When half-Heusler lithium zinc arsenide (110) (F-43m, no. 216) (8.3 Å film) is calculated with rev-vdW-DF2, the ionization potential (IP) is 4.2 eV.
We ran HSE12s on VIr3 (0001) (P63/mmc, no. 194) (8.6 Å film) and found that its density of electronic states g(E) within roughly 0.2 eV on either side of the Fermi level is 0.511 states/eV per atom.
We ran HSE06 hybrid DFT on CdHg2Zn2Te5 (100) (C2, no. 5) (10.0 Å film) and found that its electron affinity is 3.8 eV.
We ran HSE06 hybrid DFT on vanadium replacing Sn in stannite Cu2HgSnTe4 (1 in 4) (remark: doubtful: the moment doesn't fit the electron count, so bands are partly filled on this k-mesh) and found that its calculated max. energy gap near EF is 0.491 eV, its calculated E_LUMO − E_HOMO is 0.000 eV, its cell spin magnetic moment is 1.75 μB and its largest local magnetic moment (spin contribution) is 2.124 μB.
When SrCa8Sb6 (R-3, no. 148) is calculated with DFT (PBEsol), the lattice parameter a is 8.975 Å and the cell length c is 21.22 Å.
When Co2Ni3Ru3Ge2Si6 (P1, no. 1) is calculated with HSE06 hybrid DFT (remark: doubtful: it includes the strain energy of another functional's geometry), the formation energy from the elements is -0.5 eV per atom.
We ran DFT-LDA on HfPd2Ag (P4/mmm) and found that its density of electronic states g(E) within roughly 0.2 eV on either side of the Fermi level is 0.331 states/eV per atom and its average Fermi velocity is 6.547 10⁵ m/s.
We ran DD-r2SCANH on Cu_{Ni} (next to 4 C) in CsNiC2N2Cl (I4/mmm, no. 139) (1 in 4) and found that its largest local magnetic moment (spin contribution) is 1.745 μB.
When TaCu2Al (P4mm, no. 99) is calculated with HSE06 hybrid DFT, the calculated band gap is 0.0 eV.
We ran DD-RSH-CAM on Sc2Br2Cl (C2/m, no. 12) and found that its calculated max. energy gap near EF is 1.596 eV and its calculated E_LUMO − E_HOMO is 1.596 eV.
When Ta3W2Mo (110) (P4/mmm, no. 123) (9.1 Å film) is calculated with DFT (PBEsol), the density of electronic states g(E) within roughly 0.2 eV on either side of the Fermi level is 0.865 states/eV per atom.
We ran HSEsol on S_{O} in PNO (Cc, no. 9) (1 in 12) and found that its calculated max. energy gap near EF is 6.124 eV and its calculated E_LUMO − E_HOMO is 6.124 eV.
When In_{Mg} in Mg3RhPd2Ga3 (P-62m, no. 189) (1 in 9) is calculated with DFT (PBEsol), the substitution energy is 0.4 eV.
When Sb substituting for Nb (site 2 of 2) in TaNb2MoS8 (P1) (1 in 4) is calculated with MS-PBEl (remark: doubtful: it includes the strain energy of another functional's geometry), the substitution energy is 4.8 eV.
We ran r2SCAN meta-GGA on Cd substituting for Ag in Ni3AgCu4 (Pmm2) (1 in 4) (remark: doubtful) and found that its cell spin magnetic moment is 3.872 μB.
When V_{Sn}^0 (site 3 of 3) in HfSn3O8 (Cm, no. 8) (36-atom cell, from the pure elements) is calculated with r2SCAN meta-GGA, the defect formation energy is 11.8 eV.
When CrMnRuSb (110) (F-43m, no. 216) (6.5 Å film) is calculated with DFT (PBEsol), the vacuum work function is 4.4 eV.
We ran MACE-MPA-0 (machine-learned potential) on Ba3As2O2Se6 (P-3m1, no. 164) and found that its formation energy from the elements is -1.3 eV per atom.
We ran WC on I_{Te} (3-fold site) in RuFeTe4 (P2/m, no. 10) (1 in 16) and found that its calculated E_LUMO − E_HOMO is 0.000 eV.
We ran PET-OMat-S (machine-learned potential) on Ti5GeSb2 (I4/mcm, no. 140) and found that its frequency of the lowest Γ-point optical mode (negative values denote imaginary frequencies) is 82.87 cm-1.
When Hf_{Ti}^0 in HfTiMo2N2 (Pm, no. 6) (24-atom cell) is calculated with r2SCAN+SOC, the density of electronic states g(E) within roughly 0.4 eV on either side of the Fermi level is 0.421 states/eV per atom.
We ran r2SCAN+D3(BJ) on Te_{Se} in Hf2SnS4Se2 (P-3m1, no. 164) (1 in 8) and found that its lattice parameter a is 3.707 Å, its cell length c is 18.19 Å, its avg. dopant–NN distance (3 neighbors) is 2.844 Å and its volumetric strain based on volume per atom is 1.351 %.
When RhNi2Pt2 (C2/m) is calculated with r2SCAN meta-GGA, the total magnetic moment per atom is 0.7 Bohr magnetons per atom.
When Cr2AgS4 (C2/m, no. 12) is calculated with DFT (PBEsol), the closest atom–atom distance is 2.318 Å.
When PbCdHg2Se4 (I-42m) is calculated with HSE06 hybrid DFT, the volume is 32 Å3/atom.
When V_{Cu}^0 in IrCu2Al9 (P4/mmm, no. 123) (48-atom cell) is calculated with HISS, the density of electronic states g(E) within roughly 0.4 eV on either side of the Fermi level is 0.261 states/eV per atom.
When HfNiSi2 (P4/nmm) is calculated with MS-B86bl, the density of electronic states g(E) within roughly 0.4 eV on either side of the Fermi level is 0.591 states/eV per atom.
When Sr2MgPt2Sn3 (010) (Cm, no. 8) (6.6 Å film) is calculated with r2SCAN meta-GGA, the calculated band gap is 0.0 eV.
We ran MACE-MPA-0 (machine-learned potential) on P_{Rh}^0 (4-fold site) in LaRh2P2 (I4/mmm, no. 139) (30-atom cell, from the pure elements) and found that its defect formation energy is 1.9 eV.
When La3AgO6 (P2/m, no. 10) is calculated with r2SCAN meta-GGA, the hole conductivity effective mass (directional harmonic mean) is 2.360 mₑ.
When MoW5Si2 (P-4m2, no. 115) is calculated with HSE06 hybrid DFT, the volume is 15 Å3/atom.
We ran HSE06 hybrid DFT on In_{Co} in PtCoO2 delafossite (1 in 7) and found that its density of electronic states g(E) within roughly 0.4 eV on either side of the Fermi level is 0.091 states/eV per atom.